Simulation summary

Compound	Space group	Method	Electronic DOS in a window of about ±0.2 eV centered on the Fermi energy [states/eV per atom]	Mean Fermi velocity ⟨v_F⟩ [10⁵ m/s]
TiIr3	I4/mmm, No. 139	revPBE	0.737	3.843